First-principles data

monoclinic HfZrS<sub>2</sub>Te<sub>2</sub> [C2/m], sheet, 2-layer stack by optB88-vdW -> mean density of states in a window of roughly ±0.2 eV centred on E<sub>F</sub> 0.135 states/eV per atom
tetragonal La<sub>3</sub>Co<sub>2</sub>Si<sub>2</sub>N<sub>3</sub>(100) surface [I4/mmm], slab thickness = 7.5 Å by PBEsol -> mean density of states in a window of roughly ±0.2 eV centred on E<sub>F</sub> 0.348 states/eV per atom
hexagonal Sc<sub>6</sub>AgTe<sub>2</sub>(10-10) surface [P-62m], slab thickness = 6.7 Å by PBEsol -> mean density of states in a window of roughly ±0.2 eV centred on E<sub>F</sub> 1.536 states/eV per atom
tetragonal Zr<sub>5</sub>RhZn<sub>4</sub>(110) surface [P4/mmm], slab thickness = 4.7 Å by HSE06 -> mean density of states in a window of roughly ±0.2 eV centred on E<sub>F</sub> 0.735 states/eV per atom
trigonal Pt<sub>2</sub>Ga<sub>2</sub>Al(10-10) surface [P-3m1], slab thickness = 11.0 Å by r2SCAN -> mean density of states in a window of roughly ±0.2 eV centred on E<sub>F</sub> 0.306 states/eV per atom
orthorhombic LiO<sub>3</sub>(010) surface [Imm2], slab thickness = 5.0 Å by HISS -> mean density of states in a window of roughly ±0.2 eV centred on E<sub>F</sub> 0.129 states/eV per atom
tetragonal Pt<sub>2</sub>Ni(100) surface [I4/mmm], slab thickness = 5.4 Å by r2SCAN+SOC -> mean density of states in a window of roughly ±0.2 eV centred on E<sub>F</sub> 0.964 states/eV per atom, largest local spin magnetic moment μ<sub>spin</sub> 1.139 μ_B, maximum absolute site-resolved orbital moment m<sub>orb</sub> 0.098 μ_B
tetragonal MgPtIn(100) surface [I4mm], slab thickness = 13.9 Å by r2SCAN -> mean density of states in a window of roughly ±0.2 eV centred on E<sub>F</sub> 0.245 states/eV per atom